Task: estimate the LDA against the same mixture result for La₂CBr₂ (P3̄m1, #164) (compare: mixture).
Answer: energy in LDA above the mixture of its competing phases 209 meV per atom

Task: estimate the LDA against the same mixture result for BeB₂C₂ (Pmmn, #59) (compare: mixture).
Answer: energy in LDA above the mixture of its competing phases 34 meV per atom

Q: What does LDA against the same mixture give for RhK₄O₄ (I4/m, #87) (compare: mixture)?
A: The energy in LDA above the mixture of its competing phases is -10 meV per atom.

Q: What does LDA against the same mixture give for Be₃MgSiC₃ (P2₁/m, #11) (compare: mixture)?
A: The energy in LDA above the mixture of its competing phases is 54 meV per atom.

Q: What does LDA against the same mixture give for Ti₂Fe₂Li₄O₉ (Cmmm, #65) (compare: mixture)?
A: The energy in LDA above the mixture of its competing phases is 81 meV per atom.

Q: What does LDA against the same mixture give for SrMnCl4 (I41/a) (compare: mixture)?
A: The energy in LDA above the mixture of its competing phases is 19 meV per atom.

Task: estimate the LDA against the same mixture result for Pd₄Y₃Si₄ (Immm, #71) (compare: mixture).
Answer: energy in LDA above the mixture of its competing phases 22 meV per atom

Q: What does LDA against the same mixture give for TiSi₂O₆ (C2, #5) (compare: mixture)?
A: The energy in LDA above the mixture of its competing phases is 68 meV per atom.

Q: What does LDA against the same mixture give for Ca3HgTl (Pmc21) (compare: mixture)?
A: The energy in LDA above the mixture of its competing phases is 33 meV per atom.

Q: What does LDA against the same mixture give for CuZrSi₂ (P4/nmm, #129) (compare: mixture)?
A: The energy in LDA above the mixture of its competing phases is 20 meV per atom.

Q: What does LDA against the same mixture give for SrNa₄SI₄ (Pmmn, #59) (compare: mixture)?
A: The energy in LDA above the mixture of its competing phases is 34 meV per atom.

Q: What does LDA against the same mixture give for C-type AlP₃O₉ (compare: mixture)?
A: The energy in LDA above the mixture of its competing phases is -103 meV per atom.

Q: What does LDA against the same mixture give for LuNaS₂ (R3̄m, #166) (compare: mixture)?
A: The energy in LDA above the mixture of its competing phases is -166 meV per atom.

Task: estimate the LDA against the same mixture result for Hf₅Sc₂O₁₃ (P1, #1) (compare: mixture).
Answer: energy in LDA above the mixture of its competing phases 24 meV per atom

Q: What does LDA against the same mixture give for Bi₂CuLa (P4/nmm, #129) (compare: mixture)?
A: The energy in LDA above the mixture of its competing phases is -48 meV per atom.

Q: What does LDA against the same mixture give for CaFeF5 (C2/c) (compare: mixture)?
A: The energy in LDA above the mixture of its competing phases is 45 meV per atom.

Task: estimate the LDA against the same mixture result for CaSiO₆H₆ (R3, #146) (compare: mixture).
Answer: energy in LDA above the mixture of its competing phases 69 meV per atom

Q: What does LDA against the same mixture give for 211 MAX phase AlNb₂C (compare: mixture)?
A: The energy in LDA above the mixture of its competing phases is -21 meV per atom.

Q: What does LDA against the same mixture give for ZrBe₂Ca₂N₄ (P2₁/c, #14) (compare: mixture)?
A: The energy in LDA above the mixture of its competing phases is 48 meV per atom.

Task: estimate the LDA against the same mixture result for GaSmSb₂ (C222₁, #20) (compare: mixture).
Answer: energy in LDA above the mixture of its competing phases -13 meV per atom

Task: estimate the LDA against the same mixture result for Cu₃Ba₂O₄Br₂ (I4/mmm, #139) (compare: mixture).
Answer: energy in LDA above the mixture of its competing phases 13 meV per atom

Q: What does LDA against the same mixture give for Ba3Ac2Sb2Se3 (R3m) (compare: mixture)?
A: The energy in LDA above the mixture of its competing phases is 42 meV per atom.

Q: What does LDA against the same mixture give for half-Heusler BiNiY (F4̄3m, #216) (compare: mixture)?
A: The energy in LDA above the mixture of its competing phases is -103 meV per atom.

Task: estimate the LDA against the same mixture result for MoW₄C₅ (P6̄m2, #187) (compare: mixture).
Answer: energy in LDA above the mixture of its competing phases 1 meV per atom

Q: What does LDA against the same mixture give for MnNiSn (F-43m) (compare: mixture)?
A: The energy in LDA above the mixture of its competing phases is 120 meV per atom.

Task: estimate the LDA against the same mixture result for SnPt₂Si (Pmmn, #59) (compare: mixture).
Answer: energy in LDA above the mixture of its competing phases 31 meV per atom

Task: estimate the LDA against the same mixture result for Na₃AsF₆ (C2/m, #12) (compare: mixture).
Answer: energy in LDA above the mixture of its competing phases 43 meV per atom

Task: estimate the LDA against the same mixture result for Y2Rh3PtSi4 (Ibam) (compare: mixture).
Answer: energy in LDA above the mixture of its competing phases 21 meV per atom

Task: estimate the LDA against the same mixture result for Ac₃YTe₆ (R3̄c, #167) (compare: mixture).
Answer: energy in LDA above the mixture of its competing phases 30 meV per atom

Task: estimate the LDA against the same mixture result for BiCuBa (P6₃/mmc, #194) (compare: mixture).
Answer: energy in LDA above the mixture of its competing phases 69 meV per atom

Task: estimate the LDA against the same mixture result for Y3Ag3Sn2Se8 (R-3m) (compare: mixture).
Answer: energy in LDA above the mixture of its competing phases 69 meV per atom

Q: What does LDA against the same mixture give for CaRbCs₂F₅ (Pmm2, #25) (compare: mixture)?
A: The energy in LDA above the mixture of its competing phases is 25 meV per atom.